{"compound": "La₃YTi₄O₁₄", "space_group": "R-3m, No. 166", "method": "r2SCAN+SOC", "spin-splitting energy ΔE (VB) [meV]": 0.00, "valence-band spin-splitting strength α_v [eV Å]": 0.00, "conduction band spin-splitting energy [meV]": 0.00, "spin-splitting strength α in the conduction band [eV Å]": 0.00}
{"compound": "RbK₂In₃Br₆", "space_group": "C2/m, No. 12", "method": "r2SCAN+SOC", "spin-splitting energy ΔE (VB) [meV]": 0.00, "valence-band spin-splitting strength α_v [eV Å]": 0.00, "conduction band spin-splitting energy [meV]": 0.00, "spin-splitting strength α in the conduction band [eV Å]": 0.00}